Calculated properties

Calculations on WPb2 in P6222 (at 1.5 GPa) with DFT (PBE) yield a density of states within about 0.2 eV of the Fermi level of 0.674 states/eV per atom.
With PW91, we obtain for MgSn$_2$CdS$_4$ in Cmmm (under 4 GPa pressure) a density of states within about 0.2 eV of the Fermi level of 0.153 states/eV per atom.
With r²SCAN+D4, we obtain for SrIn$_2$Si$_2$ in I4/mmm (in the unit cell of SrAg$_2$Si$_2$) a density of states within about 0.2 eV of the Fermi level of 0.460 states/eV per atom.
Calculations on MoReSe$_4$ in Cm with r2SCAN meta-GGA yield a density of states within about 0.2 eV of the Fermi level of 0.399 states/eV per atom.
Calculations on VGaP in P$\bar{6}$2m (in the unit cell of TaGaP) with DFT-LDA yield a density of states within about 0.2 eV of the Fermi level of 0.832 states/eV per atom.
Calculations on InBi3Te3 in R3m (+3% biaxial strain in the (0001) plane) with optB88-vdW (remark: doubtful: the average over energy may be far from the value at the Fermi level itself, and can even change the other way) yield a density of states within about 0.2 eV of the Fermi level of 0.336 states/eV per atom.
Calculations on MgPbF$_6$ in P4/mmm with PW91 yield a density of states within about 0.2 eV of the Fermi level of 0.337 states/eV per atom.
Calculations on Ta$_6$Mo in C2/m (uniaxial [010] strain of +2%) with DFT (PBEsol) yield a density of states within about 0.2 eV of the Fermi level of 1.102 states/eV per atom, an energy relative to the unstrained cell of 3.895 meV/atom and a uniaxial stress, positive in tension of 3.729 GPa.
Calculations on ZrN in P63/mmc (-1% biaxial strain in the (11-20) plane) with r2SCAN meta-GGA yield a density of states within about 0.2 eV of the Fermi level of 0.253 states/eV per atom, an energy relative to the unstrained cell of 4.538 meV/atom and a mean in-plane stress, positive in tension of -5.915 GPa.
With DFT (PBE), we obtain for InSn2N in P63/mmc (remark: doubtful: the k-mesh, or the interpolation on it, may be too coarse) a density of states within about 0.2 eV of the Fermi level of 0.380 states/eV per atom.
Calculations on PdNiGe in P4/nmm with DFT (PBEsol) yield a density of states within about 0.2 eV of the Fermi level of 0.163 states/eV per atom, a Drude plasma energy (mean over directions) of 3.348 eV, a Drude plasma energy (in the basal plane) of 3.409 eV, a Drude plasma energy (along c) of 3.225 eV, a resistivity times mean free path, ρλ (mean over directions) of 27.56 10⁻¹⁶ Ω m² and a resistivity times mean free path, ρλ (in the basal plane) of 25.81 10⁻¹⁶ Ω m².
With DFT-LDA, we obtain for IrNi$_3$Ge$_2$Si$_2$ in Pm (biaxially strained by +3% in the (001) plane) a density of states within about 0.2 eV of the Fermi level of 0.305 states/eV per atom, an energy relative to the unstrained cell of 18.66 meV/atom and a mean in-plane stress, positive in tension of 7.294 GPa.
Calculations on Bi3Se4 in R-3m (+1.6% uniaxial strain along [1-100]) with r²SCAN+rVV10 yield a density of states within about 0.2 eV of the Fermi level of 0.357 states/eV per atom and a uniaxial stress, positive in tension of -0.030 GPa.
Calculations on NiPd in P-6m2 with PBE+D2 yield a density of states within about 0.2 eV of the Fermi level of 1.931 states/eV per atom, a spin polarisation near the Fermi level of -83.50 % and a largest spin moment on one atom of 0.814 μB.
With WC, we obtain for a sheet of SnHgSeTe a density of states within about 0.2 eV of the Fermi level of 0.335 states/eV per atom.
With DFT (PBEsol), we obtain for Hf$_2$Zr$_3$N$_5$ in I4/mmm (in the unit cell of Hf$_2$Ti$_3$N$_5$) a density of states within about 0.2 eV of the Fermi level of 0.277 states/eV per atom.
With DFT (PBE), we obtain for Co$_4$HfZrSi$_4$ in C2/m (biaxially strained by +1% in the (100) plane) a density of states within about 0.2 eV of the Fermi level of 0.587 states/eV per atom, an energy relative to the unstrained cell of 2.776 meV/atom and a mean in-plane stress, positive in tension of 3.093 GPa.
Calculations on ScVMo$_2$ in P2/m ((010) in-plane biaxial strain of +3%, no out-of-plane cell relaxation) with revPBE yield a density of states within about 0.2 eV of the Fermi level of 1.131 states/eV per atom, a mean Fermi velocity of 3.253 10⁵ m/s, an energy relative to the unstrained cell of 29.00 meV/atom and a mean in-plane stress, positive in tension of 8.476 GPa.
With DFT (PBE), we obtain for PtFe$_3$SiS$_2$ in R$\bar{3}$m (in the unit cell of PtCo$_3$SiS$_2$) a density of states within about 0.2 eV of the Fermi level of 0.983 states/eV per atom, a spin polarisation near the Fermi level of -19.72 % and a largest spin moment on one atom of 1.687 μB.
With DFT-LDA, we obtain for MoPBr in P-6m2 (at 6 GPa) a density of states within about 0.2 eV of the Fermi level of 0.744 states/eV per atom.
Calculations on cubic ReO3 in Pm-3m with TPSS (remark: doubtful) yield a density of states within about 0.2 eV of the Fermi level of 0.226 states/eV per atom.
Calculations on RuPd$_2$Ni$_3$Si$_3$ in Amm2 ((001) in-plane biaxial strain of +3%, no out-of-plane cell relaxation) with revPBE yield a density of states within about 0.2 eV of the Fermi level of 0.577 states/eV per atom, an energy relative to the unstrained cell of 29.09 meV/atom and a mean in-plane stress, positive in tension of 10.95 GPa.
Calculations on BiNiO$_3$ in P4mm with PW91 yield a density of states within about 0.2 eV of the Fermi level of 0.338 states/eV per atom.
With DFT-LDA, we obtain for VWN$_2$ in R$\bar{3}$m (under 5 GPa pressure) (remark: doubtful) a density of states within about 0.2 eV of the Fermi level of 0.774 states/eV per atom and a mean Fermi velocity of 3.678 10⁵ m/s.
With PBE+D3(BJ), we obtain for AgO$_2$ in Cmcm a density of states within about 0.2 eV of the Fermi level of 0.689 states/eV per atom.
With DFT-LDA, we obtain for WNbS2Se2 in P3m1 a density of states within about 0.2 eV of the Fermi level of 0.473 states/eV per atom.
Calculations on Zn$_2$SSe in R$\bar{3}$m with DFT (PBEsol) yield a density of states within about 0.2 eV of the Fermi level of 0.228 states/eV per atom and a mean Fermi velocity of 4.039 10⁵ m/s.
Calculations on Ag$_3$In$_3$Bi$_2$ in Pm ((001) in-plane biaxial strain of +2%, no out-of-plane cell relaxation) with revPBE yield a density of states within about 0.2 eV of the Fermi level of 0.396 states/eV per atom.
Calculations on a two-dimensional crystal of ZrTe$_2$ (strained +1.5% along both in-plane axes) with revPBE yield a density of states within about 0.2 eV of the Fermi level of 0.223 states/eV per atom and a mean in-plane stress, positive in tension of 0.689 N/m.
Calculations on ReAg in Pm$\bar{3}$m with r2SCAN meta-GGA yield a density of states within about 0.2 eV of the Fermi level of 0.905 states/eV per atom and a mean Fermi velocity of 5.100 10⁵ m/s.
With r²SCAN+rVV10, we obtain for HfTa in R$\bar{3}$m (in the unit cell of TiTa) a density of states within about 0.2 eV of the Fermi level of 1.113 states/eV per atom and a mean Fermi velocity of 6.030 10⁵ m/s.
With r2SCAN meta-GGA, we obtain for MoPt in P$\bar{3}$m1 a density of states within about 0.2 eV of the Fermi level of 0.996 states/eV per atom.